Simulation summary

crystal, space group, case, theory, remark, calculated energy gap [eV], experiment
FeGeOS, "P2₁2₁2₁, no. 19", -, HSE06 hybrid DFT, -, 0.00, -
Co₂Ni₃, "R3̄m, no. 166", "(101̄1)-oriented surface, t_film = 8.4 Å", r2SCAN meta-GGA, -, 0.00, -
ZrAg4, Immm, "(001) surface, 21.8 Å film", r²SCAN+SOC, -, 0.00, -
Ga6PSb3As2, C2, -, HSE06 hybrid DFT, -, 0.67, -
Ru₃Rh₂CoAl₆, "Immm, no. 71", -, r2SCAN meta-GGA, -, 0.00, -
α-RbN₃, -, -, HSEsol, -, 5.53, -
Pt₈Si, "I4/mmm, no. 139", -, r2SCAN meta-GGA, -, 0.00, -
PuOI, "P4/nmm, no. 129", "sheet, 2-layer slab", DFT-LDA, doubtful, 0.00, -
La₄Au₃Cu, "Pmm2, no. 25", -, r2SCAN meta-GGA, -, 0.00, -
hexagonal close-packed Ba, -, "(101̄0)-oriented surface, t_film = 15.0 Å", HSE06 hybrid DFT, -, 0.00, "bulk Ba (bcc, Im-3m): band gap 0 eV (a metal, no gap)"
LaRhGa, -, "(10-10) film, about 12 Å thick, orientation given in the ordered crystal's axes, with yttrium in place of the outermost lanthanum", HSE12s, -, 0.00, -
Rb₂Au₂SeTe, "Amm2, no. 38", -, HSEsol, "doubtful: the cells may differ in a second way, such as a distortion that only some of them made, so their differences needn't come from the stated change", 2.49, -
RbCo₂Se₂, "I4/mmm, no. 139", "(101)-oriented surface, t_film = 11.0 Å", DFT (PBEsol), -, 0.00, -
Hf₂TiO₆, "P4₂/mnm, no. 136", -, HISS, -, 5.12, -
Ti₂Se₃, "P2₁/m, no. 11", "(010)-oriented surface, t_film = 7.0 Å", r²SCAN+D3(BJ), -, 0.16, -
PdNb₂Te₆, "C2/m, no. 12", -, HSE06 hybrid DFT, -, 0.00, -
Sr₂SiO₄, "Fddd, no. 70", "(001)-oriented surface, t_film = 9.7 Å", HISS, -, 5.66, -
Zr2Pt2GaBi, I-42d, "(110) surface, 6.7 Å film", HSE06 hybrid DFT, -, 0.00, -
NbAuAl, P-6m2, "(11-20) surface, 13.1 Å film", DFT (PBEsol), -, 0.00, -
La₃Ni₇Cu₂, "C2/m, no. 12", -, HSE06 hybrid DFT, -, 0.00, -
TiRhCuSn, "F4̄3m, no. 216", "(110)-oriented surface, t_film = 4.4 Å", DFT (PBEsol), -, 0.00, -
NiPO₄, "I4₁md, no. 109", -, PBEsol+DMFT, -, 0.00, -
Bi2S2Te, R-3m, -, rVV10, -, 0.90, -
Pt₂Pd₅, "C2/m, no. 12", "(001)-oriented surface, t_film = 12.2 Å", HSE06 hybrid DFT, -, 0.00, -